First-principles data

Calculations on a Ti-for-Hf substitution paired with a C-for-O substitution in baddeleyite-type hafnia (charge -2, on the O site with 4 Hf at 2.14 to 2.25 Å, atom: Hf with 6 O at 2.06 to 2.27 Å and 1 C at 2.17 Å, 2.2 Å from the defect) with DFT (r2SCAN) yield a Bader charge of Hf (ground state) of 2.52 e and a change in the Bader charge of Hf (from the perfect crystal) of -0.13 e.

Calculations on the aqueous oxidation of the Si-As bond of SiH2(OH)-AsH2 (a cluster model of arsenic-doped silicon) by ClO⁻ (3 additional explicit water molecules, 1 M etchant, single-step oxidation) with PBE0-D3(BJ)/SMD//B3LYP-D4 (remark: this method missed its lab check; the change with temperature is unreliable; only the oxidant's O transfer was searched, and its Cl transfer may be much faster) yield a log10 of the Eyring rate per bond in s⁻¹ (80 °C, 1 mol/L of etchant) of 5.6.

Calculations on interstitial Mn in AlSb [F-43m] with r²SCAN+rVV10 yield a distance from the Mn atom to its nearest neighbour, Sb (charge +2) of 2.72 Å and a distance from the Mn atom to its nearest neighbour, Al (charge +1) of 2.62 Å.

Calculations on Hf diffusion by exchange with a vacancy in divanadium nitride [No. 162] (replacing vanadium, with a vanadium-site vacancy as its partner) with optB86b-vdW on r²SCAN geometries (remark: not checked against measurements) yield a solute-vacancy binding energy (positive if they attract) of 0.24 eV.

With DFT (r2SCAN), we obtain for Ar at a Σ = 7 (321)[-111] symmetric tilt boundary in BCC Mo (0.93 nm² per solute atom) (remark: only its sign was checked against measurements) a Rice-Wang change in the work of separation per solute atom (negative if embrittling) (solute at its most stable site on either fracture surface) of -6.39 eV and a change in the work of separation per area (solute at its most stable site on either fracture surface) of -1.10 J/m².

With transition-state theory on HSE06-D3(BJ)//r²SCAN+rVV10, we obtain for the reaction BCl* → B* + Cl* (decomposition of an adsorbed fragment; the group's Cl moves to a surface Ge atom that is bonded to its site) bridging neighbouring atoms of two dimers in one row (Si and Si) on otherwise clean Si0.5Ge0.5(001)-2×1 with its in-plane lattice constant fixed to that of Si (strain −2.0%) (A = 2.36 nm² per surface cell) (remark: r2SCAN+rVV10 missed its lab check on barriers; a state with two lone dangling bonds may have a lower, spin-polarized form; one random arrangement of the alloy; the reference surface relaxed to a lower form) a log10 of the rate constant of crossing the barrier in s⁻¹ (400 °C) of 1.5, a log10 of the rate constant of crossing the barrier in s⁻¹ (600 °C) of 4.1, a log10 of the rate constant of crossing the barrier in s⁻¹ (800 °C) of 5.7 and a log10 of the rate constant of crossing the barrier in s⁻¹ (1000 °C) of 6.8.

Calculations on a Pt-for-Ga substitution in indium gallium zinc oxide [No. 160] (ordered structure, charge state -1, off-center Pt, free-carrier scattering neglected, defect concentration 1 × 10²⁰ cm⁻³, directionally averaged) with PBEsol (partly with r²SCAN force constants) + T-matrix and Boltzmann transport (remark: the same calculation in r2SCAN missed its lab check on dopants that give free carriers; the defect's scattering is probably a little low; the real, disordered material conducts heat much less well) yield a lattice thermal conductivity at 300 K (with only the defect's force-constant change) of 18.2 W/(m K).

Calculations on the elementary reaction ZrBr4(ads) + AlCl3(ads) → AlBrCl3(ads) + ZrBr3(ads) on the Al-terminated (110) surface of ZrAl3 (D0_23) with rev-vdW-DF2 (remark: this method missed its lab check; a lower path, on which other bonds change too, may exist; a reactant or product has no intact minimum) yield an activation barrier from the separately adsorbed reactants of 2.27 eV.

With HISS, we obtain for Zn_Si near the a-SiO2/a-InGaZnO4 interface (distance to interface 1 = 1.1 Å, in a-SiO2, O coordination number 4) (remark: one site in one model; a metastable level in HSE06; includes a wider rearrangement of the stack; not converged with the cell's size; the same calculation in HSE06 missed its lab check) a transition level above valence band of amorphous InGaZnO4 (-1/-2) of 1.81 eV.

Calculations on a Si-for-Ga substitution paired with a Ca-for-Ga substitution in β-gallium(III) oxide (charge +1, spin 1/2, on the Ga site with 4 O at a mean 1.84 Å and the Ga site with 6 O at a mean 2.00 Å, about C1 symmetry, nucleus: O with 2 Ga at 1.91 to 2.06 Å and 1 Ca at 2.32 Å, with the most spin) with r²SCAN on HSE06 geometries (remark: in a test radical the isotropic part was over 25% off the all-electron value) yield an isotropic ¹⁷O hyperfine coupling a of -90.4 MHz and an axial ¹⁷O hyperfine coupling b (A∥ = a + 2b) of -109 MHz.

With HSE06 on r²SCAN+rVV10 geometries, we obtain for a freestanding (-101)-oriented monoclinic Hf0.5Zr0.5O2 (P21/c) thin film with a thickness of 8 cation layers (alternating Hf and Zr planes, 1 NH3 adsorbed per 35 Å² cell on each surface) (remark: not checked against measurements; sensitive to the arrangement of H; the k-mesh can miss a band edge) an ionisation energy (mean of both faces) of 6.27 eV, an electron affinity (mean of both faces) of 1.03 eV and a calculated band gap (counting any surface states) of 5.24 eV.

With DFT (r2SCAN), we obtain for an In atom (bonded to 6 O at 2.09 to 2.35 Å) in amorphous In-Ga-Zn oxide (In:Ga:Zn = 3:1:1) (defect-free, quenched sample 7) (remark: such values missed their lab check, which had only other elements; a learned potential made the glass; the sign means little, as η is near 1) a quadrupole coupling C_Q of ¹¹⁵In of 124 MHz and a field-gradient asymmetry η of 0.95.